Task: estimate the AM05 result for Sr3Ga2As4 in C2/m.
Answer: density of states within about 0.4 eV of the Fermi level 0.102 states/eV per atom

Q: What does HISS+SOC give for the neutral Rh vacancy (V_{Rh}) in LaRhAl4Si2 in P4/mmm (32-atom cell)?
A: The density of states within about 0.4 eV of the Fermi level is 0.276 states/eV per atom.

Q: What does HSE06 give for substitutional Ni on the Pt site (Ni_{Pt}) in Ru6Pt in P-3m1 (12.5% Ni)?
A: The density of states within about 0.4 eV of the Fermi level is 0.706 states/eV per atom.

Q: What does LDA give for Y2InP in R-3m?
A: The density of states within about 0.4 eV of the Fermi level is 0.526 states/eV per atom.

Task: estimate the SCAN+rVV10 result for substitutional Te on the S site (Te_{S}) in 2H-TaS2 (1 in 16) (remark: doubtful: the cells may differ in a second way, such as a distortion that only some of them made, so their differences needn't come from the stated change).
Answer: density of states within about 0.4 eV of the Fermi level 0.557 states/eV per atom

Task: estimate the HSE12s result for Zr2CoNiSb2 in Fdd2.
Answer: density of states within about 0.4 eV of the Fermi level 0.343 states/eV per atom

Task: estimate the r2SCAN result for MgLaSn in Fmmm.
Answer: density of states within about 0.4 eV of the Fermi level 0.440 states/eV per atom, shear modulus (Hill average) 34.89 GPa, Young's modulus (Hill average) 85.77 GPa, Poisson's ratio (Hill average) 0.229, longitudinal speed of sound in a polycrystal 4.296 km/s and transverse speed of sound in a polycrystal 2.546 km/s

Task: estimate the HSE06 result for substitutional Al on the Ga site (Al_{Ga}) in Cu7GaSi2 in I4/mmm (1 in 5).
Answer: density of states within about 0.4 eV of the Fermi level 0.242 states/eV per atom

Q: What does LDA give for Nb2Ru in Fmmm (remark: doubtful: the average over energy may be far from the value at the Fermi level itself, and can even change the other way)?
A: The density of states within about 0.4 eV of the Fermi level is 0.874 states/eV per atom.

Task: estimate the HSE06 result for SrNi2Al9 in P6/mmm.
Answer: density of states within about 0.4 eV of the Fermi level 0.261 states/eV per atom

Task: estimate the HSE06 result for the neutral Se vacancy (V_{Se}) (next to 1 Mo and 2 Ta) in a sheet of TaMoSe4 (36-atom cell).
Answer: density of states within about 0.4 eV of the Fermi level 0.175 states/eV per atom

Q: What does r²SCAN+SOC give for Lu2Sc4Al2N in I4/mmm?
A: The density of states within about 0.4 eV of the Fermi level is 0.816 states/eV per atom and the energy of mixing from Sc6Al2N and Lu6Al2N in the Fm-3m structure is 4.136 meV/atom.

Q: What does HSE06 give for Ni substituting for Co (8-fold site) in FeCo3Al2 in P4/mmm (1 in 12) (remark: doubtful: the cells may be in different spin or electronic states, so their differences needn't come from the stated change)?
A: The density of states within about 0.4 eV of the Fermi level is 0.235 states/eV per atom, the spin polarisation near the Fermi level is 12.44 % and the net spin moment of the cell is 24.37 μB.

Q: What does HISS give for Ni4Cu3Al7 in Amm2?
A: The density of states within about 0.4 eV of the Fermi level is 0.183 states/eV per atom.

Task: estimate the r2SCAN result for Ag4Al3 in Fmmm.
Answer: density of states within about 0.4 eV of the Fermi level 0.245 states/eV per atom

Q: What does r2SCAN give for FeCoPt2 in Cmmm?
A: The density of states within about 0.4 eV of the Fermi level is 0.627 states/eV per atom, the spin polarisation near the Fermi level is -56.28 % and the largest spin moment on one atom is 3.349 μB.